With GFN1-xTB (tight binding), we obtain for WMoS4 (P-6m2) (remark: doubtful: it relaxed to a cell whose proportions differ from the given one's by over 8%) an elastic stiffness constant C44 of 9.68 GPa and a Poisson's ratio (Voigt–Reuss–Hill average) of 0.278.
With GGA-PBE, we obtain for V_O⁰ (site 4 of 4) in Re2MoO9 (Cmmm) (supercell of 24 atoms) an avg. 1NN radial relaxation around the defect (+ outward, − inward) of 0.104 Å and a largest atomic shift in the host crystal of 0.104 Å.
Calculations on icosahedral boron arsenide (B6As) with GGA-PBEsol yield an average volume per atom of 9.2 Å³ per atom.
Calculations on ordered InAs0.75Sb0.25 (I-42m) with PBE+D3(BJ) yield a maximum zone-centre vibrational frequency of the computational cell of 217.4 cm^-1.